{"formula": "polar orthorhombic (Pca21) Hf0.75Zr0.25O2 with Sr on 3.12% of the cation sites and compensating vacancies on 1.56% of the O sites", "case": "stress-free, one quasi-random Hf23Zr8SrO63 cell, uniform polarization reversal through the tetragonal structure", "xc": "r2SCAN", "remark": "not checked against measurements", "ferroelectric switching barrier [meV per formula unit]": 65.2, "energy of the polarization-reversed state with respect to the starting state, for a fixed dopant arrangement [meV per formula unit]": 27.4, "half of the polarisation reversal 2P_s along the c-axis [μC/cm2]": 47.5}
{"formula": "RuSi", "sg": "Pm-3m", "case": "chromium diffusing by the vacancy mechanism, on Ru's site, paired with a vacancy of Ru", "xc": "RPBE on r2SCAN geometries", "remark": "not checked against measurements; may not be converged with the cell's size", "solute–vacancy binding energy (positive = attractive) [eV]": -0.18}
{"formula": "NbAl3", "sg": "I4/mmm", "case": "D022 structure, in shear on (001) along [010], other stresses relaxed", "xc": "r2SCAN", "remark": "past the first instability in r2SCAN", "lowest phonon frequency at 24.5% shear strain (small-supercell wavevectors, translational modes excluded, negative if imaginary) [THz]": -0.70, "lowest phonon frequency at 28% shear strain (small-supercell wavevectors, translational modes excluded, negative if imaginary) [THz]": -2.01}
{"formula": "anatase TiO2", "sg": "I41/amd", "case": "nickel interstitial, in the growth that favours it most, with chemical potentials relative to the elements of 0 eV for Ni", "xc": "r2SCAN with HSE06 band edges", "remark": "a lower state may be missing; not checked against measurements", "E_f(q = +4, EF = E_VBM) [eV]": -7.47}
{"formula": "wurtzite AlN", "sg": "P63mc", "case": "Be on Al's site next to C on N's site, charge -1, spin 1/2, about C3v symmetry, nucleus: N with 1 Be at 1.77 Å and 3 Al at 1.88 to 1.89 Å, 3.09 Å from the atom with the most spin, mean of 3 alike", "xc": "DD-PBE0 on HSE06 geometries", "a_iso(¹⁴N) [MHz]": 5.85, "axial part b of the ¹⁴N hyperfine interaction (A∥ = a_iso + 2b) [MHz]": 1.72, "e²Qq/h (¹⁴N) [MHz]": -0.26, "spin density integrated over the atom's Voronoi cell [electrons]": 0.031}
{"formula": "pristine GaAs (110) facet", "case": "surface As atom (bonded to 3 Ga, and to F of the adsorbate; 0.4 Å below the adsorbate-free surface's top heavy atom) beside reacted XeF2 (split into Xe (with no bond to the surface), F (on Ga) and F (on As)), coverage 0.74 per nm²", "xc": "r2SCAN+rVV10", "remark": "other products may be lower", "shortest As–Ga bond [Å]": 2.45, "longest As–Ga bond length [Å]": 2.55, "As–F bond length to the adsorbate [Å]": 1.77}
{"formula": "gas-phase dissociation ScCp2Br⁺ → ScCp2⁺ + Br", "xc": "ωB97M-V//ωB97X-D3(BJ)", "remark": "not checked against measurements", "dissociation energy at 0 K [eV]": 1.37}
{"formula": "hydroxylated (001)-oriented monoclinic ZrO2 surface with 7.5 × 10¹⁴ bridging OH/cm²", "case": "band of the symmetric Mo-O stretch of O bonded to Mo and two Zr (mixed with the skeletal bend at Zr bonded to seven O; skeletal bend at Zr bonded to six O; one mode per cell) at the reacting site after the step O-H* + MoO2Cl2 → O-MoO2Cl* + HCl, 1.1 nm² cell", "xc": "r2SCAN+rVV10", "remark": "not checked against measurements; the product may have lower forms; less sure, as it couples to atoms that were held", "IR intensity per cell from the dynamic dipole normal to the surface [km/mol]": 88}
{"formula": "a-GaZnO (Ga:Zn = 1:5)", "case": "O atom (bonded to 4 Zn; 2.77 Å from the defect) at interstitial H (charge -1; as a hydroxyl; nearest metals Zn at 2.4 Å, Zn at 2.5 Å, Zn at 2.6 Å, Zn at 2.6 Å and Zn at 2.8 Å)", "xc": "LAK on r2SCAN geometries", "remark": "such values missed their lab check; a learned potential made the glass; it may ionize in a larger cell; metals trap two of the electrons, and in HSE06 such forms are almost never as stable as charge +1; includes a lasting rearrangement of the glass", "¹⁷O C_Q [MHz]": 3.67}
{"formula": "α-quartz GeO2", "sg": "P3121", "case": "silver interstitial, in the lowest form on its migration path", "xc": "r2SCAN", "remark": "not checked against measurements", "minimum principal component of the elastic dipole tensor, charge state +1, Fermi level at the valence band maximum (positive for expansion) [eV]": 1.3, "elastic dipole tensor, middle principal component, q = +1, EF at VBM, positive if the defect expands the lattice [eV]": 3.9, "P1 in the +1 charge state for EF = Ev (elastic dipole principal values ordered P1 ≥ P2 ≥ P3, positive for dilatation of the crystal) [eV]": 8.3}
{"formula": "W at a Co site of the [001] Σ5 (310) symmetric tilt grain boundary in C1 (CaF2-type) CoSi2", "case": "one solute atom per 0.89 nm²", "xc": "RPBE", "remark": "not checked against measurements; a lower, rearranged form isn't counted; the host has moments that may be an artifact; the fracture surfaces are metastable", "Rice-Wang strengthening energy per solute atom (positive = strengthening, negative = embrittling), solute in its most stable site on either fracture surface [eV]": -0.34}
{"formula": "HCOOH(ads) → COOH(ads) + H(ads) on MeCp-covered Rh(211) (1.7 MeCp/nm²)", "case": "1.78 nm² cell", "xc": "harmonic transition-state theory on RPBE//rev-vdW-DF2", "remark": "the layer has a lower arrangement that the search missed; any barrier to entering the layer is left out; no saddle, as the path falls straight to the products", "log10 of the probability of reaction per impinging gas molecule at 300 °C, provided the layer does not block it": -2.2}
{"formula": "antiparallel CdI2-type ZnBr2 bilayer sliding from AbC AcB to AbC BaC stacking", "case": "sites lettered from the bottom, anions in capitals", "xc": "optB86b-vdW", "remark": "the same calculation in r2SCAN+rVV10 missed its lab check; sensitive to the choice of valence shells", "shear domain wall width (Frenkel-Kontorova model) [nm]": 3.08}
{"formula": "C", "sg": "Fd-3m", "case": "Sb on C's site, charge 0, spin 1/2, about C3v symmetry, nucleus: C with 4 C at 1.54 to 1.55 Å, 4.37 Å from the atom with the most spin, mean of 3 alike", "xc": "r2SCAN on HSE06 geometries", "remark": "the cell is far too small for this state", "spin density integrated over the atom's Voronoi cell [electrons]": 0.005}
{"formula": "the aqueous equilibrium [Cd(C2O4)(H2O)4] ⇌ [Cd(C2O4)(OH)(H2O)2]⁻ + H2O + H⁺", "case": "ligand, in any protonation state: oxalate", "xc": "ωB97M-V/SMD//B3LYP-D4 with no outer waters and a literature proton hydration energy", "remark": "this method missed its lab check; the method's mean absolute error on like measurements is 4.1 log units", "acid ionization constant (pK_a) at 25 °C": 9.2, "standard reaction free energy ΔG° at 25 °C [kJ/mol]": 52.7}
{"formula": "organosilica glass (SiCOH) with Si:CH3 = 3:1 (model composition Si30C10O55H30)", "case": "reaction Si-O + CH3OH → Si-OCH3 + H-O of one molecule with one Si-O bond, at one 1.62 Å bond picked as typical, with the attacked Si bonded to 4 O, and the leaving O to 2 Si at an angle of 136° to the bond", "xc": "PBE0-D3(BJ) on r2SCAN+rVV10 geometries", "remark": "the glass is a bond-switching model", "calculated Eg(Γ) before the molecule arrives [eV]": 8.00, "calculated zone-centre energy gap of the cell before the neighbouring molecule reacts [eV]": 7.28, "calculated zone-centre energy gap of the cell at the product geometry [eV]": 7.89}